Calculated properties

Crystal  Space group  Theory  Computed electronic band gap [eV]
Rb2ScReO6  Fm-3m  HSE  2.65
Cu2CaAs2  C2/m, monoclinic  r²SCAN  0.00